crystal & symmetry & case & observed & theory & remark & result \\
\hline
BaYCuSeS2 & Cmcm & - & - & r²SCAN & - & electric field gradient V$_{zz}$ at S 4.18 ×10²¹ V/m²; (V$_{xx}$ − V$_{yy}$)/V$_{zz}$ at the S site 0.18; modulus of the sulfur nuclear quadrupole coupling e²Qq/h 7.01 MHz; highest zero-field quadrupole resonance frequency of the S nuclei 3.52 MHz \\
LaCo$_{4}$Ge$_{2}$ & P4$_{2}$/mnm & - & - & r²SCAN & - & shortest Co–Ge bond length 2.48 Å; shortest La–Ge bond length 3.02 Å \\
MnFe$_{3}$ & P4/mmm & - & - & r²SCAN & - & largest on-site spin moment (sphere-integrated) 3.18 μB \\
TiVMo4 & P4/mmm & - & - & r²SCAN & - & real part ε$_{1}$ of the complex permittivity for 633 nm light -0.75; ε$_{2}$ at 633 nm 28 \\
Cr$_{2}$AgAu$_{9}$ & P4/mmm & - & - & r²SCAN & - & heat of formation -0.06 eV atom⁻¹ \\
BaAg$_{2}$SnGe & P4/nmm & - & - & r²SCAN & - & shortest Ag–Ge bond length 2.64 Å; shortest Ag–Sn bond length 2.89 Å; shortest Ba–Ag bond length 3.54 Å \\
Cs$_{3}$NaW$_{2}$O$_{8}$ & P$\bar{3}$m1 & - & - & r²SCAN shifted to the HSE06 gap & - & refractive index in the long-wavelength limit 1.74; ion-clamped dielectric constant 3.04; refractive index n (λ = 589 nm) 1.77; birefringence Δn at long wavelengths 0.024; birefringence Δn at 589 nm 0.026; V-number 43 \\
Hf$_{3}$MnRu$_{2}$ & P4/mmm & - & - & r²SCAN & - & shortest Hf–Ru bond length 2.79 Å; shortest Hf–Mn bond length 2.81 Å \\
CoFeAlO$_{4}$ & P4$_{1}$22 & - & - & r²SCAN+U & - & volume per atom 10.1 Å³/atom \\
Pd$_{3}$CrS$_{4}$ & P$\bar{4}$3m & - & - & r²SCAN & - & bulk modulus 54 GPa \\
Eu$_{2}$Cu(SO$_{4}$)$_{2}$(OH)$_{4}$ & P2$_{1}$/c & - & - & r²SCAN+U & - & formation energy relative to the convex hull 0.0 meV atom⁻¹; ρ 4.49 g/cc \\
CsBa$_{2}$YCl$_{8}$ & P2/m & - & - & r²SCAN+rVV10 & - & shortest Y–Cl bond length 2.66 Å; shortest Ba–Cl bond length 3.04 Å; shortest Cs–Cl bond length 3.35 Å \\
YFe$_{6}$Al$_{6}$ & Immm & - & - & r²SCAN & - & DOS(E$_{F}$) 0.45 per eV per atom \\
Ba$_{2}$MgZn$_{5}$ & P1 & - & - & r²SCAN & - & d$_{NN}$(Zn–Zn) 2.48 Å; shortest Mg–Zn bond length 2.82 Å; shortest Ba–Zn bond length 3.27 Å \\
Ag2ZnGeSe4 & I-4 & - & - & r²SCAN & - & G-modulus 15.7 GPa; Young's modulus 43.1 GPa; Poisson's ratio 0.37; ρ 5.60 g/cc; hydrostatic bulk modulus 55.2 GPa; elastic anisotropy (universal index) 0.67 \\
CsSmGeS$_{4}$ & P2$_{1}$2$_{1}$2$_{1}$ & - & - & r²SCAN+rVV10 & - & m$_{e}$* 1.30 m0 \\
YAuO & P4/nmm & - & - & r²SCAN & - & average interband ε₂ between 800 and 2500 nm 9.5 \\
Ca2N2Br & C2/c & - & - & r²SCAN & - & volume-normalised absorption cross-section of a small spherical particle in water over 400–700 nm 1.4 μm²/μm³; volume-normalised absorption cross-section of a small spherical particle in water over 700–1350 nm 18 μm²/μm³ \\
C14H10N4O6 & P21/c & - & - & HSE06 & - & computed E$_{g}$ 2.80 eV \\
NZP-type RbTi$_{2}$(PO$_{4}$)$_{3}$ & - & - & bulk modulus = 104 GPa (R-3c, single crystal, high-pressure single-crystal XRD) & r²SCAN & - & pressure derivative of the band gap 49.1 meV/GPa; computed band-gap deformation potential dE_g/d ln V -6.07 eV; computed rate of change of the minimum vertical gap with the natural logarithm of volume -5.92 eV; hydrostatic bulk modulus 124 GPa \\
Rb$_{2}$U$_{3}$PuO$_{12}$ & R$\bar{3}$m & - & - & r²SCAN+U & - & shortest U–O bond length 2.01 Å; shortest Pu–O bond length 2.22 Å; shortest Rb–O bond length 3.11 Å \\
Nb$_{4}$FeP & P4/mcc & - & - & r²SCAN & - & μ$_{0M}$ 0.16 T; spin polarisation at the Fermi level -1 % \\
V$_{6}$AuAl$_{5}$ & Immm & - & - & r²SCAN & - & V 3d orbital occupancy per atom 4.0; band center ε_3d − E$_{F}$ of occupied V states -1.75 eV; Au 5d orbital occupancy per atom 9.5; band center ε_5d − E$_{F}$ of occupied Au states -5.94 eV; Al 3p orbital occupancy per atom 2.4; band center ε_3p − E$_{F}$ of occupied Al states -3.65 eV \\
MgIn$_{2}$VO$_{6}$ & P1 & - & - & r²SCAN+U & - & bulk modulus 158 GPa \\
TbBiNi$_{2}$O$_{6}$ & R3 & - & - & r²SCAN+U shifted to the HSE06 gap & 4f levels left out & computed absorption edge offset above E$_{g}$ 0.36 eV; direct absorption onset at α = 10 μm⁻¹ 3.05 eV; α$_{direct}$ at λ = 589 nm 0.00 per μm; photovoltaic efficiency limit of a 0.5 μm film from direct optical transitions 10.6 % \\
HfRu$_{2}$Zn & P4/mmm & 99Ru Mössbauer effect & - & r²SCAN & - & chemical isomer shift of Ru relative to ruthenium metal -0.32 mm/s; signed quadrupole coupling constant (QCC) of Ru -0.02 mm/s; electric field gradient V$_{zz}$ at Ru -0.26 ×10²¹ V/m²; (V$_{xx}$ − V$_{yy}$)/V$_{zz}$ at the Ru site 0.00 \\
Nb2NiSn & P4/mmm & - & - & r²SCAN & - & modulus of the nickel nuclear quadrupole coupling e²Qq/h 10.7 MHz; highest zero-field quadrupole resonance frequency of the Ni nuclei 5.34 MHz; electric field gradient V$_{zz}$ at Sn -12.1 ×10²¹ V/m²; (V$_{xx}$ − V$_{yy}$)/V$_{zz}$ at the Sn site 0.00 \\
Sc3PdZn2 & P-3m1 & - & - & r²SCAN & - & worst-axis resistivity scaling figure of merit ρ$_{0}$ × λ 14.4 ×10⁻¹⁶ Ω m² \\
V$_{4}$Ir$_{5}$Ga & P4/mmm & - & - & r²SCAN & - & computed E$_{g}$ (with SOC) 0.00 eV \\
NaFeBr$_{3}$ & Ama2 & - & - & r²SCAN+U+rVV10 & - & electron effective mass parallel to the layers 22 m0; electron density-of-states effective mass 12 m0; N$_{C}$ (300 K) 1.1e+21 per cm³; ΔE to next CB (same spin) 0.01 eV; effective mass of holes 20 m0; in-plane hole effective mass m*$_{h}$,∥ 16 m0 \\
Ba$_{2}$Sr$_{2}$Y$_{2}$Cu$_{6}$O$_{13}$ & Fmm2 & - & - & r²SCAN+U & - & volume per atom 13.7 Å³/atom \\
AgAu$_{4}$Zn$_{2}$Si & R$\bar{3}$m & - & - & r²SCAN & - & Ag 4d projected DOS at the Fermi level (states/eV per Ag atom) 0.040; Au 5d projected DOS at the Fermi level (states/eV per Au atom) 0.084; Zn 3d projected DOS at the Fermi level (states/eV per Zn atom) 0.005; Si 3p projected DOS at the Fermi level (states/eV per Si atom) 0.42 \\